Computed values

formula; symmetry; system; theory; remark; result
InTe (indium monotelluride); Fm-3m; -0.5% (001) biaxial strain; LDA; -; "DOS near E_F (about ±0.2 eV) 0.420 states/eV per atom; elastic strain energy 0.721 meV/atom; ⟨σ_∥⟩ (tension positive) -0.586 GPa"
rhombohedral LaAlO3; R-3c; +1% biaxial strain in the (0001) plane; PET-OMat-S+D3(BJ) (machine-learned potential); without LO-TO splitting; maximum zone-center phonon frequency (no LO-TO splitting) 735 cm⁻¹
In2GaP3; Imm2; -; LDA; doubtful: it includes the strain energy of another functional's geometry; formation enthalpy -0.27 eV atom⁻¹
InScO3; R-3c; -; WC; -; formation enthalpy -2.57 eV atom⁻¹